{"formula": "gas-phase protolysis ScCp3 + N2H4 → Sc(NH2NH)Cp2 + CpH", "xc": "ωB97M-V//ωB97X-D3(BJ)", "remark": "this method missed its lab check on activation energies", "transition-state enthalpy at 298 K (relative to the separated reactants, singlet path, step 1 of 2) [kJ/mol]": 2.5}
{"formula": "the gas-phase oxidative addition IrCl3 + CH4 → IrH(CH3)Cl3", "xc": "CCSD(T)//ωB97X-D3(BJ)", "remark": "the same calculation in ωB97M-V missed its lab check on activation energies; part of the path wasn't followed, so the barrier may be higher; strong spin-orbit coupling is left out; its basis overbinds saddles with such heavy atoms, so the barrier is probably too low", "transition-state enthalpy at 298 K (relative to the separated reactants, triplet path) [kJ/mol]": 26.0}
{"formula": "protonolysis channel of the gas-phase PtF6 + (CH3)2NNH2 reaction leading to Pt(CH3N(CH3)NH)F5 + HF", "xc": "PBE0-D3(BJ)//ωB97X-D3(BJ)", "remark": "the same calculation in ωB97M-V missed its lab check on activation energies; one step's saddle wasn't found in DFT; strong spin-orbit coupling is left out", "transition-state enthalpy at 298 K (relative to the separated reactants, singlet path, step 2 of 2) [kJ/mol]": -382.5}
{"formula": "the gas-phase protolysis SiH2INH2 + NH3 → SiH2(NH2)2 + HI", "xc": "ωB97M-V//ωB97X-D3(BJ)", "remark": "this method missed its lab check on activation energies; a lower saddle may exist", "transition-state enthalpy at 298 K (relative to the separated reactants, singlet path, step 2 of 2) [kJ/mol]": 6.1}